Simulation summary

Cd2PCl2 in P21/c by DFT (r2SCAN) => root-mean-square displacement of cadmium atoms along a at 298 K 0.136 Å, rms displacement of Cd along the b axis at 298 K 0.170 Å, rms displacement of Cd along c at 298 K 0.161 Å, root-mean-square displacement of phosphorus atoms along a at 298 K 0.103 Å, rms displacement of P along the b axis at 298 K 0.098 Å, rms displacement of P along c at 298 K 0.104 Å
K2PdSe2 in Immm by r2SCAN+rVV10 => root-mean-square displacement of potassium atoms along a at 298 K 0.140 Å, rms displacement of K along the b axis at 298 K 0.145 Å, rms displacement of K along c at 298 K 0.134 Å, root-mean-square displacement of palladium atoms along a at 298 K 0.083 Å, rms displacement of Pd along the b axis at 298 K 0.095 Å, rms displacement of Pd along c at 298 K 0.117 Å